MoPt2-type VNi2 (100), 7.5 Å thick film by LDA (remark: doubtful: it includes the strain energy of another functional's geometry) → surface energy 3.21 J m⁻²